First-principles data

With the learned potential PET-MAD, at its own relaxed structure and not DFT's, we obtain for RbThAu4 in P6/mmm a volume after relaxation with a machine learning potential of 27.76 Å3/atom, a MLIP formation energy (MLIP-relaxed structures) of -0.578 eV per atom and a ΔE_MLIP vs. competing phases (all phases MLIP-relaxed) of 8 meV per atom.
Calculations on Na8HgCd3Cl16 in Pm with r²SCAN yield a magnetic moment of 0.00 Bohr magnetons per atom.
Calculations on the (10-10) surface of NiAs-type BiRh in P63/mmc with GGA-PBE yield a work function of 4.26 eV.
Calculations on Co2HfLu in Fm-3m with r²SCAN yield a crystallographic density Dx of 11.82 g/cm3, a cohesive energy Ec of 5.34 eV per atom and a DOS(EF) of 0.382 per eV per atom.